Computed values

Crystal & Symmetry & Case & Functional & Remark & Result \\
\hline
cubic AlGe2TaO6 & Fm-3m & - & DFT (PBEsol) & - & volume 11 Å³/atom \\
rhombohedral In3Te4 & R-3m & (0001) plane strained biaxially by +1.6% & DFT-LDA & - & density of states within about 0.2 eV of the Fermi level 0.273 states/eV per atom; energy relative to the unstrained cell 3.881 meV/atom; mean in-plane stress, positive in tension 1.198 GPa \\
tetragonal ordered Sn0.2Si0.8C & I-4 & - & PET-MAD-S 1.6 (machine-learned potential) & - & formation energy -0.1 eV/atom \\
trigonal NaLiSO & P3m1 & - & revPBE & - & hole mass (harmonic mean over directions) 1.258 m_e \\
Ag2AuIn3Sn2 & Pm & - & DFT (PBE) & - & formation energy 0.0 eV/atom \\
tetragonal YTi2NbO8 & I-4 & - & DFT (PBE) & - & elastic constant C11 314.2 GPa; elastic constant C12 167.0 GPa; elastic constant C13 108.6 GPa; elastic constant C33 211.8 GPa; elastic constant C44 -34.31 GPa \\
tetragonal Cu2CoSiTe4 & I-42m & - & DFT (PBEsol) & not the ground state & density of states within about 0.2 eV of the Fermi level 0.617 states/eV per atom; spin polarisation near the Fermi level -46.91 %; largest spin moment on one atom 1.833 μB \\
orthorhombic barium germanate & Amm2 & - & GW (G0W0 from PBEsol) & - & computed band gap 2.5 eV \\